Simulation summary

KCdSbBr5Cl [P1] by PBEsol → calculated band gap 2.96 eV
Sr2Ca2P2S [I4/mmm] by HSE06 → calculated band gap 1.59 eV